Calculated properties

Calculations on a (10-10)-oriented rhombohedral F3 Ga1 surface in R-3c (t_film = 7.2 Å) with PBE (remark: doubtful: it includes the strain energy of another functional's geometry) yield a surface energy of 0.61 J/m². With r2SCAN+D3(BJ), we obtain for the (001) surface of rock-salt BaSe in Fm-3m (16.7 Å film) a surface energy of 0.43 J/m². Calculations on a (10-10)-oriented trigonal Mo1 N2 Ti1 surface in P-3m1 (t_film = 4.9 Å) with MACE-MPA-0 (machine-learned potential) yield a surface energy of 1.54 J/m². Calculations on a (11-20)-oriented rhombohedral Al1 Bi1 Ga1 Sb1 surface in R3m (t_film = 6.7 Å) with PBEsol (remark: doubtful: it includes the strain energy of another functional's geometry) yield a surface energy of 0.52 J/m². Calculations on the (11-20) surface of Ga4P2AsSb in R3m (10.2 Å film) with PBE yield a surface energy of 0.50 J/m². With PBE+D4, we obtain for the (11-20) surface of Ca2NBr in R-3m (3.7 Å film) (remark: doubtful: it includes the strain energy of another functional's geometry) a surface energy of 0.64 J/m². Calculations on a (001)-oriented B27 TiSi surface (t_film = 5.0 Å) with PBEsol yield a surface energy of 2.65 J/m². With PBE, we obtain for the (010) surface of GeSi2C2Sn in Cm (7.0 Å film) a surface energy of 1.13 J/m². With PET-OMat-S (machine-learned potential), we obtain for the (100) surface of TaNbN2 in Imm2 (5.9 Å film) a surface energy of 2.65 J/m². Calculations on a (11-20)-oriented rhombohedral Al1 B1 N2 surface in R3m (t_film = 4.3 Å) with PBEsol yield a surface energy of 1.81 J/m². Calculations on a (100)-oriented rutile MgF2 surface (t_film = 7.0 Å) with PBE yield a surface energy of 0.67 J/m². Calculations on a (11-20)-oriented rhombohedral Cd1 Mg1 S4 Zn2 surface in R3m (t_film = 5.9 Å) with PBEsol yield a surface energy of 0.49 J/m².